First-principles data

r²SCAN on r²SCAN+rVV10 geometries gives a free-standing (111) film of 2 cation layers cut from polar orthorhombic (Pca21) ZrO2 (polar axis c, with 4 H2O taken up on each face per 46 Å² cell) (remark: not checked against measurements) an energy of the parent bulk crystal relative to the bulk monoclinic (P21/c) phase of 50.0 meV per cation.